Formula & Space group & Case & Method & Remark & Result \\
\hline
gaseous ZnClBr & - & name: bromochlorozinc & binary-encounter-Bethe (BEB) theory on G0W0 levels//ωB97X-D3(BJ) & not checked against measurements & electron energy at the peak of the ionisation cross section 71 eV \\
the reaction N2H4* → NH2NH* + H* on Ru(10-15) precovered with 1.8 PhEt per nm² & - & 1.69 nm² cell, PhEt: ethylbenzene & harmonic transition-state theory on rev-vdW-DF2 & this method missed its lab check on clean surfaces' barriers; any barrier to entering the layer is left out & log10 γ (reaction probability per gas-phase collision with the surface, no blocking by the layer, 300 °C) 0.0 \\
monoclinic HfO2 & P21/c & S on O's site next to Sc on Hf's site, charge +1, on the O site with 3 Hf at 2.04 to 2.14 Å, atom: Sc with 6 O at 2.02 to 2.29 Å and 1 S at 2.46 Å, part of the defect & r²SCAN & - & net Bader charge on Sc in the ground state 2.04 e \\
surface reaction SiHBr$_2$_ads → SiHBr_ads + Br_ads on single-crystal W(110) & - & - & RPBE//rev-vdW-DF2 & - & activation barrier relative to the adsorbed reactant 0.01 eV \\